Ga3AlP2Sb2 (P3m1)
functional: OFR2
density of states within about 0.2 eV of the Fermi energy: 0.027 states/eV per atom

Pt5IrSi3 (Amm2)
functional: DFT (LDA)
density of states within about 0.2 eV of the Fermi energy: 0.437 states/eV per atom

NiIr2 (P-3m1)
functional: DFT (LDA)
density of states within about 0.2 eV of the Fermi energy: 1.243 states/eV per atom
⟨v_F⟩: 4.082 10⁵ m/s

TiFeCoSi (F-43m), +1.5% biaxial strain in the (001) plane
functional: r2SCAN+SOC
density of states within about 0.2 eV of the Fermi energy: 0.401 states/eV per atom
largest atomic spin magnetic moment: 0.769 μ_B
largest magnitude of the atomic orbital moment μ_L: 0.013 μ_B

RuGe2 (C2/m), ε_[100] = +1%, uniaxial
functional: DFT-PBEsol
density of states within about 0.2 eV of the Fermi energy: 0.210 states/eV per atom
strain energy per atom: 1.330 meV/atom
uniaxial stress (tension positive): 2.902 GPa

Pt2In2Sn (P-3m1)
functional: DFT (r2SCAN)
density of states within about 0.2 eV of the Fermi energy: 0.304 states/eV per atom
Drude plasma energy ħω_p averaged over directions: 5.003 eV
Drude ħω_p (ab-plane component): 5.685 eV
Drude plasma frequency for light polarized along c: 3.232 eV
direction-averaged ρλ: 17.21 10⁻¹⁶ Ω m²
ρ_0λ within the basal plane: 14.25 10⁻¹⁶ Ω m²

A15 V3Au
functional: DFT-PBEsol
density of states within about 0.2 eV of the Fermi energy: 1.750 states/eV per atom

Li2AuCu3 (P4/mmm), cell parameters taken from Pd2AuCu3
functional: DFT-PBEsol
density of states within about 0.2 eV of the Fermi energy: 0.315 states/eV per atom

V4GaGe (P4/mmm), +2% biaxial strain in the (001) plane
functional: DFT (LDA)
density of states within about 0.2 eV of the Fermi energy: 0.811 states/eV per atom
strain energy per atom: 11.31 meV/atom
mean in-plane normal stress in the tension-positive convention: 6.319 GPa

Ti3ReNi2 (P4/mmm), ε_[100] = +1.5%, uniaxial
functional: DFT-PBEsol
density of states within about 0.2 eV of the Fermi energy: 1.077 states/eV per atom
strain energy per atom: 1.829 meV/atom
uniaxial stress (tension positive): 2.552 GPa

ZrV3N4 (I4/mmm)
functional: r2SCAN+SOC
density of states within about 0.2 eV of the Fermi energy: 0.837 states/eV per atom

HfZr2Ni (P4/mmm), on the lattice of HfZr2Pd
functional: DFT (r2SCAN)
density of states within about 0.2 eV of the Fermi energy: 1.053 states/eV per atom
⟨v_F⟩: 2.771 10⁵ m/s

LaTa2Ir2 (I4/mmm)
functional: TM
density of states within about 0.2 eV of the Fermi energy: 0.642 states/eV per atom

ZrTe2S (P2_1/m)
functional: DFT (LDA)
density of states within about 0.2 eV of the Fermi energy: 0.206 states/eV per atom

Ti2TaSn (Cmcm)
functional: optPBE-vdW
density of states within about 0.2 eV of the Fermi energy: 0.899 states/eV per atom

LaMo2Si2N (I4/mmm)
functional: DFT (LDA)
density of states within about 0.2 eV of the Fermi energy: 0.419 states/eV per atom